DFT results

compound & functional & remark & result \\
\hline
glassy La$_{0.92}$Hf$_{0.08}$O$_{1.362}$N$_{0.118}$ & r2SCAN+rVV10 & a learned potential made the glass & harmonic phonon specific heat at 100 K 0.170 J/(g K); harmonic phonon specific heat at 150 K 0.235 J/(g K); harmonic phonon specific heat at 200 K 0.277 J/(g K); harmonic phonon specific heat at 250 K 0.303 J/(g K); harmonic phonon specific heat at 300 K 0.321 J/(g K); harmonic phonon specific heat at 400 K 0.342 J/(g K) \\
glassy 71Ta$_2$O$_5$-29Y$_2$O$_3$ (mol%) & r2SCAN+rVV10 & a learned potential made the glass & harmonic phonon specific heat at 500 K 0.374 J/(g K); harmonic phonon specific heat at 600 K 0.387 J/(g K) \\
glassy 66.3SnO$_2$-14.1Ga$_2$O$_3$-8.6In$_2$O$_3$-11ZnO (mol%) & r2SCAN+rVV10 & a learned potential made the glass & harmonic phonon specific heat at 500 K 0.468 J/(g K); harmonic phonon specific heat at 600 K 0.484 J/(g K) \\
glassy Ge$_{37}$Te$_{50}$Se$_{13}$ & r2SCAN+rVV10 & a learned potential made the glass & harmonic phonon specific heat at 500 K 0.244 J/(g K); harmonic phonon specific heat at 600 K 0.245 J/(g K) \\
glassy 54In$_2$O$_3$-23Ga$_2$O$_3$-23SnO$_2$ (mol%) & r2SCAN+rVV10 & a learned potential made the glass & harmonic phonon specific heat at 100 K 0.170 J/(g K); harmonic phonon specific heat at 150 K 0.248 J/(g K); harmonic phonon specific heat at 200 K 0.309 J/(g K); harmonic phonon specific heat at 250 K 0.353 J/(g K); harmonic phonon specific heat at 300 K 0.386 J/(g K); harmonic phonon specific heat at 400 K 0.426 J/(g K) \\
amorphous C89Si11 at 3.115 g/cm³ & r2SCAN+rVV10 & a learned potential made the glass & harmonic phonon specific heat at 500 K 1.15 J/(g K); harmonic phonon specific heat at 600 K 1.30 J/(g K) \\
glassy 78.6Al$_2$O$_3$-21.4TiO$_2$ (mol%) & r2SCAN+rVV10 & a learned potential made the glass & harmonic phonon specific heat at 500 K 0.980 J/(g K); harmonic phonon specific heat at 600 K 1.03 J/(g K) \\
glassy 40.8Nb$_2$O$_5$-49.3SiO$_2$-9.9TiO$_2$ (mol%) & r2SCAN+rVV10 & a learned potential made the glass & harmonic phonon specific heat at 500 K 0.669 J/(g K); harmonic phonon specific heat at 600 K 0.700 J/(g K) \\
glassy Si$_{0.76}$B$_{0.24}$O$_{1.561}$N$_{0.213}$ & r2SCAN+rVV10 & a learned potential made the glass; the cells have voids & harmonic phonon specific heat at 100 K 0.257 J/(g K); harmonic phonon specific heat at 150 K 0.409 J/(g K); harmonic phonon specific heat at 200 K 0.541 J/(g K); harmonic phonon specific heat at 250 K 0.655 J/(g K); harmonic phonon specific heat at 300 K 0.753 J/(g K); harmonic phonon specific heat at 400 K 0.906 J/(g K) \\
glassy 35.3B$_2$O$_3$-32.8Al$_2$O$_3$-31.9BaO (mol%) & r2SCAN+rVV10 & a learned potential made the glass & harmonic phonon specific heat at 100 K 0.246 J/(g K); harmonic phonon specific heat at 150 K 0.353 J/(g K); harmonic phonon specific heat at 200 K 0.442 J/(g K); harmonic phonon specific heat at 250 K 0.518 J/(g K); harmonic phonon specific heat at 300 K 0.582 J/(g K); harmonic phonon specific heat at 400 K 0.678 J/(g K) \\
non-crystalline W$_{73}$Ni$_{27}$ & DFT (r2SCAN) & a learned potential made the glass; some cells are partly ordered & harmonic phonon specific heat at 500 K 0.163 J/(g K); harmonic phonon specific heat at 600 K 0.164 J/(g K) \\
glassy 88.7Nb$_2$O$_5$-11.3SiO$_2$ (mol%) & r2SCAN+rVV10 & a learned potential made the glass & harmonic phonon specific heat at 100 K 0.205 J/(g K); harmonic phonon specific heat at 150 K 0.309 J/(g K); harmonic phonon specific heat at 200 K 0.388 J/(g K); harmonic phonon specific heat at 250 K 0.448 J/(g K); harmonic phonon specific heat at 300 K 0.493 J/(g K); harmonic phonon specific heat at 400 K 0.553 J/(g K) \\
glassy SiO$_{1.505}$N$_{0.33}$ & r2SCAN+rVV10 & a learned potential made the glass & harmonic phonon specific heat at 100 K 0.235 J/(g K); harmonic phonon specific heat at 150 K 0.386 J/(g K); harmonic phonon specific heat at 200 K 0.517 J/(g K); harmonic phonon specific heat at 250 K 0.628 J/(g K); harmonic phonon specific heat at 300 K 0.723 J/(g K); harmonic phonon specific heat at 400 K 0.868 J/(g K) \\
glassy 69HfO$_2$-31SiO$_2$ (mol%) & r2SCAN+rVV10 & a learned potential made the glass & harmonic phonon specific heat at 500 K 0.392 J/(g K); harmonic phonon specific heat at 600 K 0.409 J/(g K) \\
non-crystalline Co$_{60}$Fe$_{29}$Nb$_{11}$ & DFT (r2SCAN) & a learned potential made the glass; some cells are partly ordered & harmonic phonon specific heat at 100 K 0.224 J/(g K); harmonic phonon specific heat at 150 K 0.301 J/(g K); harmonic phonon specific heat at 200 K 0.339 J/(g K); harmonic phonon specific heat at 250 K 0.360 J/(g K); harmonic phonon specific heat at 300 K 0.372 J/(g K); harmonic phonon specific heat at 400 K 0.385 J/(g K) \\
amorphous Si65B29Y6 oxynitride with 38% N & r2SCAN+rVV10 & a learned potential made the glass & harmonic phonon specific heat at 500 K 0.958 J/(g K); harmonic phonon specific heat at 600 K 1.03 J/(g K) \\
glassy 65SnO$_2$-22ZnO-13WO$_3$ (mol%) & r2SCAN+rVV10 & a learned potential made the glass & harmonic phonon specific heat at 500 K 0.442 J/(g K); harmonic phonon specific heat at 600 K 0.457 J/(g K) \\
amorphous Ge28As26Sb15Se31 & r2SCAN+rVV10 & a learned potential made the glass & harmonic phonon specific heat at 100 K 0.210 J/(g K); harmonic phonon specific heat at 150 K 0.252 J/(g K); harmonic phonon specific heat at 200 K 0.271 J/(g K); harmonic phonon specific heat at 250 K 0.281 J/(g K); harmonic phonon specific heat at 300 K 0.287 J/(g K); harmonic phonon specific heat at 400 K 0.294 J/(g K) \\
amorphous Ge31Se52Te17 & r2SCAN+rVV10 & a learned potential made the glass & harmonic phonon specific heat at 500 K 0.287 J/(g K); harmonic phonon specific heat at 600 K 0.289 J/(g K) \\
glassy 63.3SnO$_2$-11.1In$_2$O$_3$-15.6SiO$_2$-10ZnO (mol%) & r2SCAN+rVV10 & a learned potential made the glass & harmonic phonon specific heat at 500 K 0.477 J/(g K); harmonic phonon specific heat at 600 K 0.495 J/(g K) \\
glassy B$_{69}$N$_{31}$ (density 2.935 g/cm³) & r2SCAN+rVV10 & a learned potential made the glass & harmonic phonon specific heat at 100 K 0.100 J/(g K); harmonic phonon specific heat at 150 K 0.267 J/(g K); harmonic phonon specific heat at 200 K 0.475 J/(g K); harmonic phonon specific heat at 250 K 0.690 J/(g K); harmonic phonon specific heat at 300 K 0.890 J/(g K); harmonic phonon specific heat at 400 K 1.22 J/(g K) \\
amorphous Fe50Sn50 & DFT (r2SCAN) & a learned potential made the glass; the alloy has partly unmixed & harmonic phonon specific heat at 500 K 0.281 J/(g K); harmonic phonon specific heat at 600 K 0.282 J/(g K) \\
non-crystalline Cu$_{58}$Mo$_{42}$ & DFT (r2SCAN) & a learned potential made the glass; the alloy has partly unmixed; some cells are partly ordered & harmonic phonon specific heat at 100 K 0.206 J/(g K); harmonic phonon specific heat at 150 K 0.259 J/(g K); harmonic phonon specific heat at 200 K 0.284 J/(g K); harmonic phonon specific heat at 250 K 0.297 J/(g K); harmonic phonon specific heat at 300 K 0.305 J/(g K); harmonic phonon specific heat at 400 K 0.313 J/(g K) \\
glassy C$_{66.7}$H$_{33.3}$ (density 1.8 g/cm³) & r2SCAN+rVV10 & a learned potential made the glass & harmonic phonon specific heat at 500 K 1.58 J/(g K); harmonic phonon specific heat at 600 K 1.81 J/(g K) \\
glassy Si$_{0.93}$Ca$_{0.07}$O$_{1.452}$N$_{0.319}$ & r2SCAN+rVV10 & a learned potential made the glass & harmonic phonon specific heat at 100 K 0.241 J/(g K); harmonic phonon specific heat at 150 K 0.390 J/(g K); harmonic phonon specific heat at 200 K 0.519 J/(g K); harmonic phonon specific heat at 250 K 0.628 J/(g K); harmonic phonon specific heat at 300 K 0.720 J/(g K); harmonic phonon specific heat at 400 K 0.861 J/(g K) \\
glassy 59.3Al$_2$O$_3$-17.7Li$_2$O-23TiO$_2$ (mol%) & r2SCAN+rVV10 & a learned potential made the glass & harmonic phonon specific heat at 100 K 0.248 J/(g K); harmonic phonon specific heat at 150 K 0.434 J/(g K); harmonic phonon specific heat at 200 K 0.595 J/(g K); harmonic phonon specific heat at 250 K 0.726 J/(g K); harmonic phonon specific heat at 300 K 0.827 J/(g K); harmonic phonon specific heat at 400 K 0.965 J/(g K) \\
glassy 52.4Ga$_2$O$_3$-28.6ZnO-6.3In$_2$O$_3$-12.7SnO$_2$ (mol%) & r2SCAN+rVV10 & a learned potential made the glass & harmonic phonon specific heat at 500 K 0.546 J/(g K); harmonic phonon specific heat at 600 K 0.565 J/(g K) \\
amorphous Al54Hf26Si12La8 oxide & r2SCAN+rVV10 & a learned potential made the glass & harmonic phonon specific heat at 500 K 0.555 J/(g K); harmonic phonon specific heat at 600 K 0.581 J/(g K) \\
glassy 57SiO$_2$-24CaO-19BaO (mol%) & r2SCAN+rVV10 & a learned potential made the glass & harmonic phonon specific heat at 500 K 0.697 J/(g K); harmonic phonon specific heat at 600 K 0.731 J/(g K) \\
glassy 76.3ZnO-20.6WO$_3$-3.1In$_2$O$_3$ (mol%) & r2SCAN+rVV10 & a learned potential made the glass & harmonic phonon specific heat at 500 K 0.474 J/(g K); harmonic phonon specific heat at 600 K 0.489 J/(g K) \\
amorphous Sn49Zn26In25 oxide & r2SCAN+rVV10 & a learned potential made the glass & harmonic phonon specific heat at 100 K 0.173 J/(g K); harmonic phonon specific heat at 150 K 0.251 J/(g K); harmonic phonon specific heat at 200 K 0.312 J/(g K); harmonic phonon specific heat at 250 K 0.357 J/(g K); harmonic phonon specific heat at 300 K 0.389 J/(g K); harmonic phonon specific heat at 400 K 0.430 J/(g K) \\
glassy As$_{35}$Ge$_{23}$Ag$_5$Se$_{37}$ & r2SCAN+rVV10 & a learned potential made the glass & harmonic phonon specific heat at 500 K 0.316 J/(g K); harmonic phonon specific heat at 600 K 0.317 J/(g K) \\